Calculated properties

With DFT-r2SCAN, we obtain for AlZrMg₂B₈ (P6/mmm) a bulk modulus of 180 GPa.

With optB86b-vdW, we obtain for Be₂ScC₂ (P3̄m1) a calculated band gap of 0.00 eV.

Calculations on the (11-1) surface of Rb6MnInO6 (P21) with DFT-r2SCAN yield a surface energy of 0.30 J/m².

Calculations on T2-MgAl2C2 (P-3m1) with DFT-r2SCAN yield a magnetic moment of 0.00 μB per atom.